DFT results

Compound; Symmetry; experimental value; Method; Result
zincblende zinc sulfide; -; zone-centre LO phonon 355 cm⁻¹ (sphalerite); revPBE; "highest zone-center phonon frequency with LO-TO splitting 320 cm^-1; wavenumber of the LO mode at the zone centre 320 cm^-1"
K3YF6; P21/c; -; PBEsol, harmonic, on the crystal relaxed again in that; highest zone-center phonon frequency with LO-TO splitting 463 cm^-1